Computed values

PBE0-D3(BJ)/SMD//B3LYP-D4 with no outer waters predicts that the binding of neutral C₂H₈N₂ to [Pt(OH)₄(H₂O)₂] in water yielding [Pt(C₂H₈N₂)(OH)₄] and 2 H₂O (ligand, in any protonation state: ethylenediamine) (remark: not checked against measurements, and ωB97M-V/SMD's mean absolute error on binding constants is 9.3 log units) has a log K at 25 °C of 30.8.
PBE0-D3(BJ)/SMD//B3LYP-D4 with 12 explicit outer waters gives the aqueous equilibrium [Si(C2O4)2(OH)2]²⁻ + C2H2O4 ⇌ [Si(C2O4)3]²⁻ + 2 H2O (ligand, in any protonation state: oxalate) (remark: not checked against measurements, and ωB97M-V/SMD's mean absolute error on binding constants is 2.5 log units) a log K at 25 °C of 2.0.
r2SCAN-D4/SMD//B3LYP-D4 with no outer waters gives the reaction [Hf(OH)₄(H₂O)₂] + C₄H₇NO₄ ⇌ [Hf(C₄H₆NO₄)(OH)₃(H₂O)₂] + H₂O in aqueous solution (ligand, in any protonation state: L-aspartate) (remark: not checked against measurements, and ωB97M-V/SMD's mean absolute error on binding constants is 9.3 log units) a log K at 25 °C of 7.9.
ωB97M-V/SMD//B3LYP-D4 with no outer waters gives the formation of [Hf(C₆H₄NO₂)(OH)(H₂O)₅]²⁺ from [Hf(OH)₂(H₂O)₆]²⁺ and C₆H₅NO₂ with release of 2 H₂O in aqueous solution (ligand, in any protonation state: picolinate) (remark: not checked against measurements, and ωB97M-V/SMD's mean absolute error on binding constants is 9.3 log units) a log K at 25 °C of 7.5 and a ΔG° of reaction at 25 °C of -42.6 kJ mol⁻¹.
PBE0-D3(BJ)/SMD//B3LYP-D4 with 12 explicit outer waters predicts that the aqueous equilibrium [NbO(C2H4NO2)(OH)2(H2O)] + C2H5NO2 ⇌ [NbO(C2H4NO2)(C2H5NO2)(OH)2] + H2O (ligand, in any protonation state: glycinate) (remark: not checked against measurements, and ωB97M-V/SMD's mean absolute error on binding constants is 2.5 log units) has a log K at 25 °C of 0.5.
r2SCAN-D4/SMD//B3LYP-D4 with 12 explicit outer waters predicts that the aqueous equilibrium [TiO(H2O)5]²⁺ + C4H6O5 ⇌ [TiO(C4H6O5)(H2O)4]²⁺ + H2O (ligand, in any protonation state: L-malate) (remark: not checked against measurements, and ωB97M-V/SMD's mean absolute error on binding constants is 2.5 log units) has a log K at 25 °C of -0.6.
ωB97M-V/SMD//B3LYP-D4 with 12 explicit outer waters gives the reaction [ReO₃(OH)(H₂O)] + C₂H₂O₄ ⇌ [ReO₃(C₂HO₄)(H₂O)₂] in aqueous solution (ligand, in any protonation state: oxalate) (remark: not checked against measurements, and ωB97M-V/SMD's mean absolute error on binding constants is 2.5 log units; a species may have a lower form) a log K at 25 °C of -1.0 and a ΔG° of reaction at 25 °C of 5.6 kJ mol⁻¹.
DLPNO-CCSD(T)/CBS//B3LYP-D4 plus ωB97M-V/SMD solvation with no outer waters gives ligand exchange between [WO₂(HPO₄)(OH)(H₂O)₂]⁻ and H₃PO₄ yielding [WO₂(H₂PO₄)₂(OH)(H₂O)]⁻ and H₂O in aqueous solution (ligand, in any protonation state: phosphate) (remark: not checked against measurements, and ωB97M-V/SMD's mean absolute error on binding constants is 9.3 log units) a log K at 25 °C of 6.7.
ωB97M-V/C-PCM//B3LYP-D4 with no outer waters predicts that the formation of [Hf(C₂H₄NO₂)(OH)(H₂O)₄]²⁺ from [Hf(OH)₂(H₂O)₆]²⁺ and C₂H₅NO₂ with release of 3 H₂O in aqueous solution (ligand, in any protonation state: acetohydroxamate) (remark: not checked against measurements, and ωB97M-V/SMD's mean absolute error on binding constants is 9.3 log units) has a log K at 25 °C of 12.4.
LC-ωPBE-D3(BJ)/SMD//B3LYP-D4 with no outer waters predicts that the binding of neutral C₂H₂O₄ to [WO(OH)₃(H₂O)₂] in water yielding [WO(C₂O₄)(OH)(H₂O)₂] and 2 H₂O (ligand, in any protonation state: oxalate) (remark: not checked against measurements, and ωB97M-V/SMD's mean absolute error on binding constants is 9.3 log units) has a log K at 25 °C of 10.7.
PBE0-D3(BJ)/SMD//B3LYP-D4 with no outer waters predicts that the reaction [B(H₂PO₄)(OH)₂] + H₃PO₄ ⇌ [B(H₂PO₄)₂(OH)(H₂O)] in aqueous solution (ligand, in any protonation state: phosphate) (remark: not checked against measurements, and ωB97M-V/SMD's mean absolute error on binding constants is 9.3 log units) has a log K at 25 °C of -1.0.
LC-ωPBE-D3(BJ)/SMD//B3LYP-D4 with no outer waters gives the conversion of [TaO(OH)₄(H₂O)]⁻ by C₄H₆O₅ into [Ta(C₄H₃O₅)(OH)₃]⁻ plus 3 H₂O in aqueous solution (ligand, in any protonation state: L-malate) (remark: not checked against measurements, and ωB97M-V/SMD's mean absolute error on binding constants is 9.3 log units) a log K at 25 °C of 19.7.
LC-ωPBE-D3(BJ)/SMD//B3LYP-D4 with no outer waters gives the aqueous equilibrium [TiO(H2O)5]²⁺ + C9H7NO ⇌ [TiO(C9H7NO)(H2O)4]²⁺ + H2O (ligand, in any protonation state: 8-hydroxyquinolinate) (remark: not checked against measurements, and ωB97M-V/SMD's mean absolute error on binding constants is 9.3 log units) a log K at 25 °C of 4.1.
LC-ωPBE-D3(BJ)/SMD//B3LYP-D4 with no outer waters gives the conversion of [Ge(OH)₅]⁻ by C₇H₆O₃ into [Ge(C₇H₄O₃)(OH)₃]⁻ plus 2 H₂O in aqueous solution (ligand, in any protonation state: salicylate) (remark: not checked against measurements, and ωB97M-V/SMD's mean absolute error on binding constants is 9.3 log units) a log K at 25 °C of 7.5.
ωB97M-V/SMD//B3LYP-D4 with no outer waters predicts that ligand exchange between [TaO(H₃SiO₄)(OH)₃(H₂O)]⁻ and H₄SiO₄ yielding [Ta(H₃SiO₄)₂(OH)₄]⁻ and H₂O in aqueous solution (ligand, in any protonation state: silicate) (remark: not checked against measurements, and ωB97M-V/SMD's mean absolute error on binding constants is 9.3 log units) has a log K at 25 °C of 5.4 and a ΔG° of reaction at 25 °C of -30.9 kJ mol⁻¹.
ωB97M-V/SMD//B3LYP-D4 with 12 explicit outer waters plus a DLPNO-CCSD(T) correction found without them predicts that ligand exchange between [TaO(OH)₄(H₂O)]⁻ and C₆H₆O yielding [Ta(C₆H₅O)(OH)₅]⁻ and H₂O in aqueous solution (ligand, in any protonation state: phenolate) (remark: not checked against measurements, and ωB97M-V/SMD's mean absolute error on binding constants is 2.5 log units) has a log K at 25 °C of 0.3.